formula	system	theory	clamped-ion piezoelectric coefficient e33 [C/m²]	e33^int [C/m²]	frozen-ion elastic constant C33 [GPa]
polar orthorhombic (Pca21) ZrO₂ with Nd on 6.25% of the cation sites and compensating vacancies on 1.56% of the O sites	film orientation (111), biaxial strain +2%, alloy model: one Zr₃₀Nd₂O₆₃ SQS, domain state: single, tensor axes: 1 = long axis, 3 = P direction from the fluorite reference	r2SCAN+rVV10	0.58	-2.40	398